{"compound": "NbSeS", "space_group": "R3m", "system": "SL with (m, n) = (1, 1)", "method": "r2SCAN+rVV10", "density of states within about 0.4 eV of the Fermi energy [states/eV per atom]": 0.699}
{"compound": "Zr4RhCu", "space_group": "Cmmm", "method": "mBEEF", "density of states within about 0.4 eV of the Fermi energy [states/eV per atom]": 0.642}
{"compound": "YZn2Al2", "space_group": "P4/nmm", "method": "TASK", "theoretical energy band gap [eV]": 0.0}
{"compound": "Zn4SeTe3", "space_group": "R3m", "method": "DFT-LDA", "theoretical energy band gap [eV]": 0.7}
{"compound": "TaNbCo", "space_group": "P4/mbm", "system": "1 + 1 superlattice", "method": "PET-OMat-S (machine-learned potential)", "cell volume per atom [Å³ per atom]": 16}
{"compound": "TaNbS4", "space_group": "P-6m2", "system": "SL with (m, n) = (1, 1)", "method": "r2SCAN+D3(BJ)", "cell volume per atom [Å³ per atom]": 19}
{"compound": "HgAsP", "space_group": "Pmma", "system": "SL with (m, n) = (1, 1)", "method": "HSE03", "theoretical energy band gap [eV]": 0.0}
{"compound": "CoRuNiAl", "space_group": "P4/nmm", "system": "SL with (m, n) = (1, 1)", "method": "DFT (PBEsol)", "total magnetic moment per atom [Bohr magnetons per atom]": 0.4}